| Crystal | Space group | Method | Remark | Formation energy from the elements [eV per atom] |
|---|---|---|---|---|
| SnMoSe4 | P-3m1 | rev-vdW-DF2 | - | -0.29 |
| SrCoV3O8 | R-3m | PBE+U | - | -2.42 |
| Pt3Ni3GeSi2 | Pm | DFT (LDA) | doubtful: it includes the strain energy of another functional's geometry | -0.56 |
| SnPtS4 | P2/m | rev-vdW-DF2 | doubtful: it includes the strain energy of another functional's geometry | -0.53 |
| ordered AlAs0.5Sb0.5 | R3m | MS2 | doubtful: it includes the strain energy of another functional's geometry | -0.37 |
| Lu2Sn2O7 | Fd-3m | DFT-r2SCAN | doubtful: it includes the strain energy of another functional's geometry | -2.89 |
| ordered Zn0.5Cd0.5Rh2O4 | F-43m | DFT-PBEsol | doubtful: it includes the strain energy of another functional's geometry | -0.90 |
| AgNbO3 | R-3 | SevenNet-l3i5 (machine-learned potential) | - | -1.77 |
| Zn2PCl | P-6m2 | DFT (LDA) | - | -0.34 |
| SnCdSeTe | Pm | rev-vdW-DF2 | - | -0.37 |
| Pb3AsPO8 | R3m | DFT-r2SCAN | doubtful: it includes the strain energy of another functional's geometry | -1.80 |
| MgCoF4 | Cmmm | vdW-DF-cx | - | -2.71 |
| W2Cr | P-3m1 | MACE-MPA-0 (machine-learned potential) | - | 0.43 |
| ordered Sc0.8In0.2N | I4/mmm | SevenNet-l3i5+D3(BJ) (machine-learned potential) | - | -1.65 |
| VHf7Si8 | Pmmm | DFT-PBEsol | - | -0.49 |
| HfAg3C | Pm-3m | MACE-MPA-0 (machine-learned potential) | - | 0.93 |